Calculated properties

Crystal  Space group  Method  Result
MgSiS3  Cc, No. 9  PBEsol  Debye temperature derived from elastic moduli 297.4 K
HfWN2  P-6m2, No. 187  PET-MAD-S 1.6 (machine-learned potential)  average volume per atom 10.6 Å3/atom
hP12-WB2  P6_3/mmc, No. 194  PBE  average DOS within approximately ±0.4 eV of the Fermi level 0.271 states/eV per atom
ZnHg2STe2  P3m1, No. 156  PET-MAD-S 1.6 (machine-learned potential)  elastic tensor component C44 14.87 GPa; highest phonon frequency at q = 0 for the cell used in the calculation 260.0 cm^-1